Computed values

Task: estimate the r²SCAN result for the recoil ejection of NH from the surface of amorphous Si2N2O with 1.7 NH2, 3.4 OH and 3.4 NH per nm² (kick along the outward normal to the group NH as a whole, which has 2 N-Si bonds to the surface and whose N lies 1.94 Å below the highest atom, 1.18 nm² cell at 0 K) (remark: a learned potential made the glass).
Answer: mean N–Si anchoring bond length, pre-kick 1.71 Å, intragroup N-H bond length before the kick 1.02 Å, total QTAIM charge of the group prior to recoil -1.50 e, net Bader charge of the kicked nitrogen atom prior to recoil -1.98 e and mean Bader charge on the bonded Si neighbors before the kick 3.12 e